{"compound": "the reaction RuCl2(CO)3* → RuCl2(CO)2* + CO* on Ru(0001) precovered with 7.9 NH per nm²", "system": "1.02 nm² cell", "method": "optB88-vdW//rev-vdW-DF2", "remark": "the same calculation in rev-vdW-DF2 missed its lab check on clean surfaces' barriers; the barrier may be too high, as the path starts above the reactants' lowest state; the layer rearranges into a higher form than its reference, and a lower one may exist", "energy of the activated complex relative to the reactant in the gas phase [eV]": -2.93, "TS energy shift, covered minus clean surface, gas-referenced [eV]": 1.62}